DFT results

Compound	Space group	System	Functional	Remark	Result
SnCdSe<sub>2</sub>	P4/mmm, #123	uniaxially strained by +2.4% along [001], zero transverse strain	DFT-PBEsol	doubtful	average band velocity magnitude at E<sub>F</sub> 6.596 10⁵ m/s
ruthenium metal	-	-	DFT (LDA)	doubtful	average band velocity magnitude at E<sub>F</sub> 6.758 10⁵ m/s
zirconium mononitride	P6<sub>3</sub>/mmc, #194	uniaxially strained by +1.5% along [11-20], zero transverse strain	DFT-PBEsol	doubtful	average band velocity magnitude at E<sub>F</sub> 4.707 10⁵ m/s
ordered EuTe<sub>0.5</sub>Se<sub>0.5</sub>	R-3m, #166	-	DFT-PBE	-	average band velocity magnitude at E<sub>F</sub> 1.411 10⁵ m/s; largest local spin magnetic moment μ<sub>spin</sub> 6.607 Bohr magnetons
BaY<sub>2</sub>Zr	P-6m2, #187	uniaxially strained by -1% along [1-100]	DFT-PBEsol	doubtful	average band velocity magnitude at E<sub>F</sub> 2.407 10⁵ m/s
rock-salt germanium carbide	Fm-3m, #225	-	revPBE	-	average band velocity magnitude at E<sub>F</sub> 7.109 10⁵ m/s
CaCuOS	Pmmm, #47	-	DFT-PBEsol	-	average band velocity magnitude at E<sub>F</sub> 6.299 10⁵ m/s
Ag	Im-3m	-	DFT-PBE	-	average band velocity magnitude at E<sub>F</sub> 13.70 10⁵ m/s